First-principles data

Within r2SCAN+rVV10, a Br atom (bonded to Zr of the surface) of reacted HBr (split into Br (on Zr) and H (on O)) on clean monoclinic ZrO2(-111) slab (adsorption density 0.75 nm⁻²) (remark: other products may be lower) is found to have a Br(adsorbate)-Zr(surface) bond distance of 2.76 Å and a z − z(top heavy atom of the adsorbate-free surface) of 1.1 Å.
Within r2SCAN+rVV10, a Br atom (bonded to Zr; one of 4 alike) of gaseous zirconium tetrabromide (ZrBr4) (one molecule in free space) is found to have an internuclear distance of the bromine-zirconium bond of 2.47 Å.